First-principles data

| crystal | system | theory | zero-point energy [kJ/mol] | number of atoms coordinated to In |
|---|---|---|---|---|
| aqueous species In(C₆H₄O₂)₃³⁻ | distorted octahedral, singlet, ligand bound by 6 phenolic O; ligand, in any protonation state: catecholate | B3LYP-D4/C-PCM with no outer waters | 675.8 | 6 |